Simulation summary

isolated slab with 8 metal-atom layers built from bulk P42/nmc HfO2 in the (112) orientation, indices for (a, b, c) = (3.6, 3.6, 5.2) Å, 2 H2O(ads) per 36 Å² on each side by r2SCAN+rVV10 (remark: not checked against measurements; it may have no barrier to the lower form; sensitive to the arrangement of H; only metastable) → abs. face-to-face vacuum-level offset 0.00 eV, ionisation potential shift relative to the clean slab (measured from the bulk valence band maximum, averaged over the two faces) 0.24 eV
substrate-free ZrO2 film 8 cation layers thick, cut parallel to the (110) plane of the monoclinic P21/c crystal, after adsorption of 3 HF per 39 Å² on each of the two surfaces by PBEsol on r2SCAN+rVV10 geometries (remark: not checked against measurements; sensitive to the arrangement of H) → abs. face-to-face vacuum-level offset 0.00 eV